r²SCAN gives Ba4Zn3Ga5 (P-6m2) a CIELAB a* − b* of 2.6.
r²SCAN predicts that La8Ge5Te (I-4) has a CIELAB a* − b* of 2.9.
r²SCAN predicts that Mn6Fe7 (R-3m) has a CIELAB a* − b* of -3.6.
r²SCAN predicts that Sc6GeSe5 (C2/m) has a CIELAB a* − b* of -2.6.
r²SCAN gives Ta4Al3 (P6/mmm) a CIELAB a* − b* of 2.5.
r2SCAN+rVV10 gives LaBiSb (P4/nmm) a CIELAB a* − b* of -6.1.
r²SCAN predicts that Ni6Zn2C (Fm-3m) has a CIELAB a* − b* of -9.0.
r²SCAN predicts that Sc3Sn7 (Cmmm) has a CIELAB a* − b* of -1.0.
r²SCAN gives TiPt4Zn3 (Pmma) a CIELAB a* − b* of 0.2.
r²SCAN predicts that Mg4Zr3 (I4/mmm) has a CIELAB a* − b* of -0.4.
r²SCAN predicts that Fe5Ni3 (Cmmm) has a CIELAB a* − b* of -0.9.
r²SCAN predicts that Ho2HgPb3 (Cmmm) has a CIELAB a* − b* of -2.5.
r²SCAN predicts that Ti4SiC2 (Cmcm) has a CIELAB a* − b* of 0.8.
r²SCAN gives Fe6CoGe (P4/mmm) a CIELAB a* − b* of -2.7.
r²SCAN predicts that Zr4AlGe (I422) has a CIELAB a* − b* of 1.9.
r2SCAN+rVV10 predicts that CdSn2As2 (R-3m) has a CIELAB a* − b* of 6.8.
r²SCAN gives Sc3TiNi4 (P4/mmm) a CIELAB a* − b* of 9.4.
PBEsol predicts that sudburyite (PdSb) (P6_3/mmc) (wavelength: 633, thickness: 10) has a CIELAB a* − b* of -13.2.
r2SCAN+rVV10 gives CaMgBi (P4/nmm) a CIELAB a* − b* of 12.7.
r²SCAN predicts that Sc4GeSe3 (C2/m) has a CIELAB a* − b* of -8.3.
r²SCAN gives La3BiTe2 (P-3m1) a CIELAB a* − b* of 6.2.
r²SCAN gives Hf2NbMn3 (Amm2) a CIELAB a* − b* of -3.9.
r2SCAN+rVV10 predicts that Ni3InSnSe2 (R-3m) has a CIELAB a* − b* of 1.1.
r²SCAN predicts that V2Mn3Al (Cmmm) has a CIELAB a* − b* of -0.3.